Simulation summary

[DFT-r2SCAN] Ca2Au4Zn3In [P-4m2]: field gradient Vzz (Ca) = 1.38 ×10²¹ V/m², field gradient's asymmetry (Ca) = 0.07, quadrupole coupling size (Ca) = 1.36 MHz, highest NQR line (Ca) = 0.291 MHz, field gradient Vzz (In) = -7.34 ×10²¹ V/m², field gradient's asymmetry (In) = 0.00
[DFT-r2SCAN] ZrCoSn [P-62m]: field gradient Vzz (Zr) = 3.37 ×10²¹ V/m², field gradient's asymmetry (Zr) = 0.69, quadrupole coupling size (Zr) = 14.3 MHz, highest NQR line (Zr) = 3.99 MHz, field gradient Vzz (Sn) = -4.45 ×10²¹ V/m², field gradient's asymmetry (Sn) = 0.10